Simulation summary

Q: What does r²SCAN+rVV10 give for a freestanding sheet of C (carbon) (space group Fmmm, orthorhombic) (5 layers)?
A: The average nearest-neighbor distance ⟨dNN⟩ is 1.417 Å, the out-of-plane distance between the outermost atoms is 13.49 Å and the average layer spacing d_avg is 3.373 Å.

Q: What does DFT-PBEsol give for a (001)-oriented surface of W₂MoSi₆ (space group C222, orthorhombic) (13.2 Å film)?
A: The work function φ is 4.33 eV.

Q: What does DFT-PBEsol give for the neutral N_C defect in Hf₂Zr₂CN₃ (space group P-6m2, hexagonal) (32-atom cell, from the pure elements)?
A: The formation energy is -2.36 eV.

Q: What does DFT-PBE give for the (110) surface of Ni3Al4 (space group C2/m) (7.2 Å film)?
A: The electronic density of states near the Fermi level (within about 0.2 eV) is 0.486 states/eV per atom.

Task: estimate the PBE0@PBE result for CuAu-ordered In₀.₅Ga₀.₅P (space group P-4m2, tetragonal).
Answer: calculated band gap Eg 2.11 eV
In experiments on In0.5Ga0.5P (phase not stated), the band gap is 1.83 eV (p-type layer in tandem cell).

Q: What does rev-vdW-DF2 give for SnBiSbTe₄ (space group R3m, rhombohedral)?
A: The cell parameter a is 4.407 Å, the c-axis lattice parameter is 41.57 Å, the D_calc is 6.840 g/cm³, the average nearest-neighbor distance ⟨dNN⟩ is 3.103 Å and the average layer spacing d_avg is 13.86 Å.

Q: What does DFT (LDA) give for C substituting for N in Ge3N4 (space group I-43d) (3.12% C)?
A: The total magnetic moment per cell is 1 μB and the max. atomic spin moment ms is 0.229 μB.

Q: What does rev-vdW-DF2 give for a neutral Se-on-Mo antisite (site 1 of 4) in Mo4SSe7 (space group P3m1) (36-atom cell) (remark: doubtful)?
A: The total magnetic moment per cell is 0.141 μB and the max. atomic spin moment ms is 0.039 μB.

Q: What does DFT-PBEsol give for a (100)-oriented surface of ordered Hf₀.₅Ti₀.₅O₂ (space group C2/m, monoclinic) (5.0 Å film)?
A: The ionization energy is 5.97 eV.

Q: What does r²SCAN+D3(BJ) give for a freestanding sheet of 3R-molybdenum disulfide (space group R3m, rhombohedral) (1 layer)?
A: The cleavage energy Ecl is 0.44 J m-2.

Task: estimate the DFT-PBEsol result for a (010)-oriented surface of BeCd₂SSe₂ (space group Imm2, orthorhombic) (6.1 Å film) (remark: doubtful: it includes the strain energy of another functional's geometry).
Answer: surface energy 0.46 J m-2

Q: What does PBE+D3(BJ) give for a freestanding sheet of In₃Se₂S (space group Cm, monoclinic) (1 layer) (remark: doubtful)?
A: The hole effective mass (harmonic mean over directions) is 4.103 mₑ.